{"compound": "CuAl5", "space_group": "P-3m1", "system": "-4.5% [0001] uniaxial strain", "method": "DFT (PBEsol)", "lattice constant a [Å]": 2.875, "lattice constant c [Å]": 25.65, "density [g/cm³]": 3.590, "mean distance to the nearest neighbour [Å]": 2.664, "shortest distance from Al to its first shell of neighbours [Å]": 2.537, "longest distance from Al to its first shell of neighbours [Å]": 2.875}
{"compound": "Ga3AlAs4", "space_group": "Cm", "system": "+4.5% uniaxial strain along [001]", "method": "GFN1-xTB (tight binding)", "volume [Å³ per atom]": 23.8}
{"compound": "ordered InSe0.5S0.5", "space_group": "Pm", "system": "-2.4% biaxial strain parallel to (001)", "method": "HSE06@PBE", "calculated smallest direct gap [eV]": 1.619}
{"compound": "ordered Nb0.5Ta0.5Mo", "space_group": "Fm-3m", "method": "DFT (PBE)", "bulk modulus [GPa]": 225}
{"compound": "PtSn4", "space_group": "Ccce", "system": "(001) biaxial strain, ε∥ = +1.5%, ε⊥ = 0", "method": "r2SCAN meta-GGA", "mean distance to the nearest neighbour [Å]": 2.823, "shortest distance from Pt to its first shell of neighbours [Å]": 2.823, "longest distance from Pt to its first shell of neighbours [Å]": 2.834}
{"compound": "Li2TiWF12", "space_group": "R-3m", "system": "-1.5% biaxial strain parallel to (0001)", "method": "DFT-LDA", "hole mass (harmonic mean over directions) [m_e]": 5.334}
{"compound": "niobium(IV) oxide (NbO2)", "space_group": "I4_1/amd", "system": "-0.5% biaxial strain parallel to (001)", "method": "RPBE", "density of states within about 0.2 eV of the Fermi level [states/eV per atom]": 0.258, "energy relative to the unstrained cell [meV/atom]": 0.998, "mean in-plane stress, positive in tension [GPa]": -3.217}
{"compound": "HfMoCN", "space_group": "P3m1", "method": "rev-vdW-DF2", "volume [Å³ per atom]": 10.9}
{"compound": "ordered Si0.5Ge0.5", "space_group": "R-3m", "system": "+3% biaxial strain parallel to (10-10)", "method": "LAK", "lowest optical phonon at the zone centre (negative if imaginary) [cm⁻¹]": 98.60}
{"compound": "ordered Zn0.25Cd0.75Te", "space_group": "P-43m", "method": "DFT (PBE)", "calculated smallest direct gap [eV]": 0.700}
{"compound": "Sn2O", "space_group": "I41/amd", "method": "PBE+D3(BJ)", "density of states within about 0.2 eV of the Fermi level [states/eV per atom]": 0.245}
{"compound": "YPdTlO4", "space_group": "I4mm", "method": "MACE-MPA-0 (machine-learned potential)", "volume [Å³ per atom]": 13.4}
{"compound": "Sr4HgCdGe2", "space_group": "R-3m", "system": "(11-20) biaxial strain, ε∥ = -3%, ε⊥ = 0", "method": "DFT (PBEsol)", "mean distance to the nearest neighbour [Å]": 3.235, "shortest distance from Ge to its first shell of neighbours [Å]": 3.229, "longest distance from Ge to its first shell of neighbours [Å]": 3.331}
{"compound": "matlockite-type SrFBr", "system": "uniaxial [110] strain of -3%, laterally clamped", "method": "DFT (PBE)", "static dielectric constant": 9.1}
{"compound": "SnSb2Te4", "system": "two-dimensional (2D) nanosheet", "method": "DFT (PBE)", "ionization energy [eV]": 4.91}
{"compound": "IrCoNiAl", "space_group": "F-43m", "method": "DFT (PBE)", "volume [Å³ per atom]": 12.5}